Q: What does LDA give for CeMn₃B₂ (P6/mmm, no. 191) (remark: doubtful: it includes the strain energy of another functional's geometry)?
A: The E_f is -0.27 eV per atom.

Task: estimate the rVV10 result for C₂H₆Zn (P2₁/c, no. 14) (pressurized to 2 GPa).
Answer: me* 1.24 m0

Q: What does r2SCAN give for InPbI₃ (Cmcm, no. 63)?
A: The hole effective mass mh* harmonically averaged over directions is 1.069 m0.

Q: What does SevenNet-l3i5 (machine-learned potential) give for VTaMoMn (P42/mmc)?
A: The bulk elastic modulus is 218 GPa.

Task: estimate the PET-OMat-S (machine-learned potential) result for Eu₄MgIn₃ (R3̄m, no. 166) (fixed Ca₄MgIn₃ cell).
Answer: arithmetic mean of the Voigt and Reuss shear moduli 17.18 GPa, VRH Young's modulus 45.10 GPa, stiffness matrix element C11 80.24 GPa, stiffness matrix element C12 25.82 GPa, stiffness matrix element C13 14.06 GPa and stiffness matrix element C33 92.71 GPa

Task: estimate the SevenNet-l3i5 (machine-learned potential) result for Cs3NaSe4 (Immm).
Answer: E_f -0.92 eV per atom

Q: What does r2SCAN give for a freestanding sheet of PbFI (uniaxial ΔL/L0 = +2% along the in-plane direction orthogonal to a shortest lattice vector)?
A: The ΔE vs. the undeformed cell is 1.345 meV per atom and the uniaxial stress (tension positive) is 0.910 N/m.

Task: estimate the HSE06 result for BaLa₅Te₈ (I4̄, no. 82).
Answer: calculated band gap 0.00 eV

Q: What does r2SCAN give for W₄Mo₃ (I4/mmm, no. 139) (-1% [110] uniaxial strain)?
A: The ΔE vs. the undeformed cell is 1.876 meV per atom and the uniaxial stress σ (positive in tension) is -3.720 GPa.

Q: What does MACE-MPA-0 (machine-learned potential) give for ordered Ta₀.₃₇₅Nb₀.₆₂₅ (R32, no. 155)?
A: The E_f is 0.05 eV per atom.

Q: What does r2SCAN+D3(BJ) give for Ga5As2Sb3 (R3m) (-0.75% biaxial strain in the (0001) plane)?
A: The electronic DOS in a window of about ±0.2 eV centered on the Fermi energy is 0.021 states/eV per atom.

Q: What does PET-MAD-S 1.6 (machine-learned potential) give for Zr₂Ti₂MoC₄ (Cm, no. 8) (-4.5% biaxial strain parallel to (001), zero out-of-plane strain)?
A: The ΔE vs. the undeformed cell is 87.88 meV per atom and the half-trace of the in-plane stress tensor (compression negative) is -28.20 GPa.

Task: estimate the DD-r2SCANH result for Cs₂LiCoC₆N₆ (Fm3̄m, no. 225).
Answer: calculated Eg (direct) 9.428 eV

Q: What does SevenNet-l3i5 (machine-learned potential) give for Cu₃AuLi₆ (C2, no. 5)?
A: The atomic volume is 14.1 Å³/atom.

Q: What does r2SCAN give for GaCoF₆ (R3̄, no. 148) (pressurized to 2.5 GPa)?
A: The ΔV/V is -5.272 %.

Task: estimate the r2SCAN result for Pb₂RuTaO₆ (P4/mmm, no. 123).
Answer: atomic volume 13.0 Å³/atom